Computed values

Task: estimate the HISS result for Ca3AuSn3Ge2(10-10) surface [P-62m, hexagonal] (film thickness 19.6 Å).
Answer: theoretical band gap Eg 0.00 eV

Q: What does PBEsol+DMFT give for the (001) surface of Ti2V2C3 [C2/m] (9.9 Å film)?
A: The theoretical band gap Eg is 0.00 eV.

Task: estimate the PBEsol result for PbCd2ZnSe4(010) surface [Cm, monoclinic] (film thickness 4.2 Å).
Answer: theoretical band gap Eg 2.39 eV

Task: estimate the HSE06 result for RbMnSe2(100) surface [I-4m2, tetragonal] (film thickness 7.9 Å).
Answer: theoretical band gap Eg 0.00 eV

Task: estimate the HSEsol result for Mo2W2Cr9 [R3m].
Answer: theoretical band gap Eg 0.00 eV

Q: What does HSEsol give for the (100) surface of IrPt3 [P4/nmm] (4.1 Å film)?
A: The theoretical band gap Eg is 0.00 eV.

Q: What does HSE03+SOC give for PdPtAuZn [I4/mmm]?
A: The theoretical band gap Eg is 0.00 eV.

Task: estimate the r2SCAN result for Ca2Au6Sb(10-10) surface [P-3m1, trigonal] (film thickness 11.0 Å).
Answer: theoretical band gap Eg 0.00 eV